| formula | symmetry | method | DD-r²SCANH direct–fundamental gap difference E_g,dir − E_g [eV] |
|---|---|---|---|
| calcium-ferrite-type Co2CaO4 | - | DD-r2SCANH | 0.00 |
| Ga4Sb3As | I-42m | DD-r2SCANH with spin-orbit coupling | 0.00 |
| BeCd3Te4 | No. 215 | DD-r2SCANH with spin-orbit coupling | 0.00 |
| AlInNa2Te4 | No. 82 | DD-r2SCANH with spin-orbit coupling | 0.00 |
| Bi5KS8 | No. 8 | DD-r2SCANH with spin-orbit coupling | 0.14 |
| Ca2BiO6As | No. 36 | DD-r2SCANH with spin-orbit coupling | 0.01 |
| AgGa(SO4)2 | C2/m | DD-r2SCANH with spin-orbit coupling | 0.22 |
| AlInAg2Te4 | No. 82 | DD-r2SCANH with spin-orbit coupling | 0.00 |
| Sc2TiO5 | Amm2 | DD-r2SCANH | 0.02 |
| PtSi3P2 | No. 1 | DD-r2SCANH with spin-orbit coupling | 0.61 |
| Ta6Ca4O19 | No. 197 | DD-r2SCANH with spin-orbit coupling | 0.00 |
| MgNa2Te2 | No. 72 | DD-r2SCANH with spin-orbit coupling | 0.00 |